With HSE06, we obtain for LaPdSi (P-6m2) a lowest optical-branch frequency at the BZ center (negative for an imaginary mode) of 98.44 1/cm.